When La2MgSnO6 in P21/c is calculated with HSE06, the ΔEf is -2.89 eV/atom. When Ni4Ir in I4/mmm, No. 139 is calculated with r2SCAN, the net spin moment is 0.71 Bohr magnetons per atom. When BiInO2 in R-3m, No. 166 is calculated with r²SCAN+rVV10, the crystal density is 8.89 g/cc, the E_compound − E_competing phases is 60 meV/atom, the cohesive energy per atom is 4.14 eV/atom and the N(EF) is 0.13 per eV per atom. We ran r2SCAN on Ti4GaC3 MAX phase and found that its bulk modulus is 187 GPa. We ran HSE06 fit to orders on manganese orthovanadate in Cmce, No. 64 (transition: either) and found that its Curie-Weiss temperature from HSE06 energy mapping is -152 K. When cubic strontium stannate is calculated with r2SCAN, the Li storage capacity down to 1.5 V is 0 mAh/g. When Ti6Ge5 in Ibam, No. 72 is calculated with PBEsol+DMFT at 600 K with a fixed double counting, paramagnetic, the paramagnetic DMFT band gap is 0.0 eV, the mass enhancement m*/m from DFT+DMFT is 1.22, the DMFT Sommerfeld coefficient Cel/T per formula unit is 31.9 mJ/(mol K²), the max. local √⟨m_z²⟩ (DMFT) is 1.64 μB and the largest dynamically screened local magnetic moment along a single axis in the paramagnetic phase (DMFT) is 0.19 μB. When zinc pyroarsenate in C2/m, No. 12 is calculated with HSE06, the theoretical VBM–CBM gap is 4.17 eV. We ran r2SCAN on Mg3Al2Se6 in R-3m and found that its shear modulus of elasticity is 19 GPa and its E-modulus is 48 GPa. We ran r2SCAN on Ca5La (10-12) in P-6m2, No. 187 and found that its surface formation energy is 0.55 J/m^2. We ran r²SCAN+rVV10 on monoclinic Cr3Se4 in C2/m, No. 12 and found that its crystal density is 5.68 g/cc, its E_compound − E_competing phases is -19 meV/atom, its cohesive energy per atom is 3.98 eV/atom and its N(EF) is 0.26 per eV per atom. In experiments on it, the density is 5.818 g/cm³ (monoclinic, NiAs-related, X-ray density, X-ray diffraction). We ran r2SCAN on Pd2PtCu (100) in Cmmm, No. 65 and found that its work function is 4.86 eV. When Sc3Cu2Ga in P-3m1, No. 164 is calculated with r2SCAN, the bulk modulus is 93 GPa. When RbSi2O4(OH) in C2/m, No. 12 is calculated with diffusion Monte Carlo on cohesion (with LDA's fixed nodes), the E_coh (DMC) is 5.51 eV/atom. When selenium dioxide (301) in P42/mbc, No. 135 is calculated with r2SCAN, the surface formation energy is 0.29 J/m^2. We ran r²SCAN+rVV10 on RbInBr2 in R-3m, No. 166 and found that its cell volume per atom is 37.8 Å3/atom. We ran r2SCAN on the (21-30) surface of LaCo4B in P6/mmm and found that its surface formation energy is 1.81 J/m^2. When half-Heusler ScNiBi is calculated with r²SCAN+rVV10, the cell volume per atom is 19.7 Å3/atom. We ran PBEsol+DMFT at 600 K with a fixed double counting, paramagnetic on Lu2Co3Ru in P63/mmc, No. 194 and found that its paramagnetic DMFT band gap is 0.0 eV, its mass enhancement m*/m from DFT+DMFT is 1.56, its DMFT Sommerfeld coefficient Cel/T per formula unit is 26.4 mJ/(mol K²), its equal-time local moment from DMFT is 1.528 μB and its local magnetic moment at long times in dynamical mean-field theory is 0.39 μB. We ran r²SCAN+rVV10 on Y4BiTe3 in I4/mmm, No. 139 and found that its bulk modulus is 67 GPa. We ran r²SCAN, quasi-harmonic to first order on CaAs2O6 in P-31m, No. 162 and found that its r2SCAN-calculated average linear thermal expansivity at T = 300 K is 6.3 ppm/°C, its mean linear CTE (300–1000 K, r2SCAN) is 7.9 ppm/°C, its r2SCAN Grüneisen parameter γ at 300 K is 0.90, its (∂P/∂T)_V at 300 K (r2SCAN) is 2.23 MPa/K, its αa (300 K, r2SCAN) is 5.4 ppm/°C and its r2SCAN b-axis CTE at 300 K is 5.4 ppm/°C. When MgZn4S5 in P3m1 is calculated with HSE06, the theoretical VBM–CBM gap is 3.51 eV. When FeRh10B3 in Fm-3m, No. 225 is calculated with r2SCAN, the ΔEf is -0.18 eV/atom. We ran r²SCAN+DMFT at 600 K with a fixed double counting, paramagnetic on Y4CoTe in R3m, No. 160 (double counting: fixed, bands: r2scan, kelvin: 600) and found that its paramagnetic DMFT band gap is 0.0 eV, its mass enhancement m*/m from DFT+DMFT is 1.05, its largest dynamically screened local magnetic moment along a single axis in the paramagnetic phase (DMFT) is 0.10 μB and its max. local √⟨m_z²⟩ (DMFT) is 1.41 μB. We ran r2SCAN on VMnGa5 in P4/mbm, No. 127 and found that its cell volume per atom is 15.5 Å3/atom. When Y3AlO6 in Cmc21, No. 36 is calculated with r2SCAN, the ΔEf is -3.74 eV/atom. We ran r2SCAN on SrCd(CO3)2 in R-3 and found that its crystal density is 4.13 g/cc, its E_compound − E_competing phases is 26 meV/atom and its cohesive energy per atom is 5.47 eV/atom. When ZrWO4 in P-1 is calculated with HSE06, the theoretical VBM–CBM gap is 1.52 eV. We ran HSE06 on Sr3Al2P4 in C2/c and found that its theoretical VBM–CBM gap is 1.97 eV. We ran r2SCAN on thallium in P63/mmc, No. 194 (no spin) and found that its crystal density is 11.28 g/cc, its cohesive energy per atom is 2.08 eV/atom and its N(EF) is 0.405 per eV per atom. As measured, Tl (P63/mmc) has a cohesive energy of 182.2 kJ/mol (atomisation enthalpy at 298 K). As measured, Tl (hex, P63/mmc) has a density of 11.85 g/cm³. When Ti5Co (101) in Cmcm, No. 63 (no spin) is calculated with r2SCAN, the surface formation energy is 1.91 J/m^2. We ran HSE06 on K2Ti4O9 in C2/m and found that its ΔEf is -2.98 eV/atom.